Simulation summary

LuPb2 (I4/mmm), (101) surface, 10.9 Å film | HSE (remark: doubtful: it includes the strain energy of another functional's geometry) | surface energy per unit area: 0.63 J m-2